DFT results

According to r²SCAN+rVV10, a gain peak (mostly the umbrella of CH3 bonded to Si) in the infrared difference spectrum (after less before, reacting groups only, field normal to the surface, 20 cm-1 line width) of the step SiH3CH3(g) → SiH3* + CH3* (at the two atoms of one dimer (bare Si and bare Ge)) on otherwise H-covered Si(001)-2×1 (2.4 nm² cell) (remark: not checked against measurements; the product may have lower forms) has a height-matched single-line IR intensity gained per simulation cell of 6.8 km/mol. According to r²SCAN+rVV10, a gain peak (mostly the N-H stretch of NH bonded to two Mo and N) in the infrared difference spectrum (after less before, reacting groups only, field normal to the surface, 20 cm-1 line width) of the step N2H4 → NHNH2* + H* (N2H4 dissociates at a bond to H) on Mo(110)-(2×1)-O with O in threefold hollows at half-monolayer coverage (in-plane cell area of 1.1 nm²) (remark: not checked against measurements; the product may have lower forms) has a height-matched single-line IR intensity gained per simulation cell of 2.4 km/mol. At the r²SCAN+rVV10 level, a gain peak (mostly the scissor of CH2 bonded to C and two Ru) in the infrared difference spectrum (after less before, reacting groups only, field normal to the surface, 20 cm-1 line width) of the step Et* → CH2=CH2* + H* (earlier: Et is adsorbed alone) on bare Ru(0001) surface (in-plane cell area of 1.0 nm²) (remark: not checked against measurements; the product may have lower forms) shows a height-matched single-line IR intensity gained per simulation cell of 2.2 km/mol. At the r²SCAN+rVV10 level, a gain peak (mostly the Si-O stretch of O bonded to Hf and Si) in the infrared difference spectrum (after less before, reacting groups only, field normal to the surface, 20 cm-1 line width) of the step O-H* + HfCp(NMe2)3 → O-Hf(NMe2)3* + CpH on α-cristobalite SiO2(101) with 4.9 single silanols per nm² (1.6 nm² cell) (remark: not checked against measurements; the product may have lower forms) shows a height-matched single-line IR intensity gained per simulation cell of 300 km/mol.